elementary step *Al(CH₃)₃Cl + *MoO₂Cl → *Al(CH₃)₂Cl + *MoO₂(CH₃)Cl on the Mo(111) surface / RPBE//rev-vdW-DF2 (remark: close to its periodic image, so may depend on the cell's size; the barrier may be far too high, as the path may not begin at the reactant's lowest pose; only an estimate, as no saddle converged; further bonds break past the saddle) / activation barrier from the separately adsorbed reactants: 1.07 eV
the reaction CHCHCCH* + O* → CHCHCC* + OH* on Ru(10-15) / RPBE//rev-vdW-DF2 (remark: not checked against measurements) / reaction energy (each species adsorbed separately): -0.02 eV
amorphous ternary oxide containing indium and zinc in a mole ratio of 1 to 1, O atom (bonded to 4 In; 2.90 Å from the defect) at interstitial H (charge -1; as H on metal; nearest metals Zn at 1.7 Å, In at 1.9 Å, Zn at 2.5 Å, Zn at 3.2 Å and In at 3.3 Å) / r²SCAN (remark: not checked against measurements; a learned potential made the glass; usually not the lowest form at this charge; without the cell's charged background, about 0.2 eV higher per unit of positive charge; with the core hole its sign may differ) / initial-state O 1s binding-energy shift (relative to its element's mean in the defect-free film): -0.20 eV / initial-state O 1s binding-energy shift (relative to the same atom without the defect): -0.15 eV
gaseous Ga(C5Me5), name: (pentamethylcyclopentadienyl)gallium / ωB97M-V//ωB97X-D3(BJ) (remark: a structure keeps a stray imaginary mode) / change in the cation's energy on relaxing from the neutral's geometry: -0.45 eV
MoOCl₄ on the bare Cu₂O(111) surface, undissociated, 0.81 molecules/nm² / r2SCAN+rVV10 (remark: partly dissociated, with a bond stretched by over 18%; the gap nearly closes, so it's sensitive to the cell and method; distant slab atoms move, so it may depend on the cell's size; the surface is metastable, as it has a lower form; at best metastable, as a reacted form is lower in r2SCAN+rVV10) / shortest bond from adsorbate Cl to surface Cu: 2.16 Å / shortest bond from adsorbate Mo to surface O: 2.06 Å / shortest bond from adsorbate O to surface Cu: 1.87 Å / largest change in Mo-Cl bond length on adsorption: 0.469 Å / largest change in Mo-O bond length on adsorption: 0.088 Å
monoclinic Hf₀.₅Zr₀.₅O₂, space group P21/c, with In on 6.25% and Ta on 6.25% of cation sites, stress-free, Hf₁₄Zr₁₄In₂Ta₂O₆₄ SQS supercell, one configuration / LDA (remark: not checked against measurements) / energy relative to the polar Pca21 phase: -36.9 meV per formula unit
polar o-ZrO₂ with 6.25% of the cations replaced by Ni and 3.12% of the O sites left vacant as compensation, zero stress, one Zr₃₀Ni₂O₆₂ SQS supercell, coherent switching, oxygen moving across the cation planes, Pbcm pathway / r2SCAN+rVV10 / volume per cation site (at the transition state): 33.24 Å³ / calculated band gap (at the transition state): 2.42 eV
amorphous SiO₂ with 4.1 OH/nm², MoO2Cl2 adsorbed on a full inhibitor layer of butanoic acid (bound by nPrCOOH + OH* → C4H7O2* + H2O; 3.4 per nm²), 1.45 nm² supercell / HSE06-D3(BJ)//r2SCAN+rVV10 (remark: not checked against measurements; one patch of a glass that a learned potential made; the slab has a lower form) / molecular adsorption energy (negative if bound): -0.86 eV
hexagonal gallium mononitride, Ag_Ga, -2 charge state, 1 × 10²⁰ defects per cm³, excluding scattering by free carriers, isotropic average / r2SCAN + T-matrix and Boltzmann transport (remark: this method missed its lab check on dopants that give free carriers) / lattice thermal conductivity at 300 K (with only the defect's mass change): 182 W/(m K)
gaseous AlCl3, name: aluminium trichloride / r2SCAN-D4//ωB97X-D3(BJ) (remark: not checked against measurements) / vertical electron affinity: 0.14 eV / adiabatic electron affinity: 1.47 eV / anion vertical detachment energy: 2.68 eV
Al-terminated CsCl-type NiAl(100) with 7.6 F atoms per nm², deposited at random and annealed, mean of 2 samples, 131 Å² surface cell / LAK + Boltzmann transport (remark: the same calculation in r2SCAN missed its lab check on pure metals) / diffuseness 1 - p of electron scattering (share of drift momentum lost, 0 if specular): 0.552 / added resistivity times thickness per surface of a thick film: 6.23 μΩ cm nm
gaseous Ta(NEt)Cl3⁻, doublet, anion of: trichloro(ethylimido)tantalum / ωB97X-D3(BJ) / largest Cl-Ta-N angle: 113 degrees
gaseous SnCl3(iPr-amd), iPr-amd: N,N'-diisopropylacetamidinato / PBE0-D3(BJ) / dipole moment: 7.40 D / HOMO energy: -6.99 eV / calculated HOMO-LUMO gap: 5.28 eV / zero-point energy: 653.5 kJ/mol / standard entropy at 298 K: 605 J/(mol K) / harmonic wavenumber of the strongest infrared band: 1604 cm-1
monoclinic (P21/c) ZrO2 with Si on 6.25% of the cation sites, clamped to the polar phase's (111) plane at +3% biaxial strain, in its own lowest orientation, one quasi-random Zr30Si2O64 cell / r2SCAN+rVV10 / mean Born effective charge of Si: 4.25 e / mean Born effective charge of Zr: 5.29 e / mean Born effective charge of O: -2.61 e
polar o-Hf₀.₅Zr₀.₅O₂ with 3.12% of the cations replaced by Ca and 1.56% of the O sites left vacant as compensation, (001) thin film, in-plane biaxial strain -3%, one Zr₁₆Hf₁₅CaO₆₃ quasirandom supercell, homogeneous ferroelectric switching with the path passing through the tetragonal polymorph / HSE06 on r2SCAN+rVV10 geometries (remark: not checked against measurements) / switching barrier: 48.4 meV per formula unit
amorphous ternary oxide containing indium and zinc in a mole ratio of 5 to 1, In atom (bonded to 6 O; 4.00 Å from the defect) at interstitial H (charge -1; as a hydroxyl; nearest metals In at 2.4 Å, In at 2.7 Å, In at 2.7 Å, In at 2.7 Å and In at 2.8 Å) / LAK on r2SCAN geometries (remark: such values missed their lab check, which had only other elements; a learned potential made the glass; it may ionize in a larger cell; metals trap two of the electrons, and in HSE06 such forms are almost never as stable as charge +1) / quadrupole coupling C_Q of ¹¹⁵In: -195 MHz
polar o-ZrO₂ with 6.25% of the cations replaced by Ga and 1.56% of the O sites left vacant as compensation, (111) film with εxx = εyy = -1% in the film plane, one quasirandom Zr₃₀Ga₂O₆₃ supercell, monodomain, index 1 for the long axis, index 3 for the polarization direction relative to fluorite / r2SCAN+rVV10 (remark: not checked against measurements; the polar phase is strongly distorted) / elastic constant C44: 54 GPa / elastic constant C55: 51 GPa / elastic constant C66: 69 GPa
B–Sn pair (neutral atoms, isolated), lowest of the calculated electronic states / scalar-relativistic r2SCAN / highest occupied orbital energy (0.4 Å apart): -6.93 eV / highest occupied orbital energy (0.45 Å apart): -6.72 eV / highest occupied orbital energy (0.5 Å apart): -5.99 eV / highest occupied orbital energy (0.6 Å apart): -5.92 eV / highest occupied orbital energy (0.7 Å apart): -6.14 eV / highest occupied orbital energy (0.8 Å apart): -6.38 eV
adatom of Au on free-standing monolayer WS2 (2H) under 2% biaxial compression / HSE (remark: not checked against measurements) / formation energy when neutral (from fcc Au): 2.54 eV
gas-phase reaction P(OEt)3 + H2O → P(OH)(OEt)2 + EtOH / ωB97M(2)//PBE0-D3(BJ) (remark: not checked against measurements; the barrier from the reactants' complex may be much higher) / activation enthalpy at 298 K (one step, from separated reactants): 157.2 kJ/mol
one Li atom on free-standing pristine monolayer 1H-MoS2, at 4% biaxial tension / rev-vdW-DF2 on r2SCAN+rVV10 geometries (remark: not checked against measurements; assumes that the spin changes freely) / barrier to pass through the sheet from where it lands: 3.64 eV
the aqueous equilibrium [Ni(H2O)6]²⁺ + C2H3N3 ⇌ [Ni(C2H3N3)(H2O)5]²⁺ + H2O, ligand, in any protonation state: 1,2,3-triazole / ωB97M-V/SMD//B3LYP-D4 with no outer waters (remark: this method missed its lab check; the method's mean absolute error on like measurements is 8.1 log units; a structure keeps a stray imaginary mode) / log10 of the binding constant at 25 °C: 2.1 / standard Gibbs energy of reaction at 25 °C: -12.1 kJ/mol
zinc- and hafnium-codoped wurtzite GaN, with 16.7% and 16.7% of cation sites occupied, respectively, (0001) film, εxx = εyy = -2%, single SQS cell (Ga₃₂Zn₈Hf₈N₄₈) / r2SCAN+rVV10 / volume per cation site: 23.40 Å³ / c/a ratio: 1.660 / mean internal parameter u: 0.3739 / mean in-plane stress (positive if tensile): -7.2 GPa
α-aluminum(III) oxide (R-3c), Ga_Al, defect charge -2, Ga relaxes away from the ideal site / GGA-PBEsol / on-site force constant of Ga (softest direction): 4.6 eV/Å² / on-site force constant of Ga (intermediate direction): 11.7 eV/Å² / on-site force constant of Ga (stiffest direction): 11.7 eV/Å²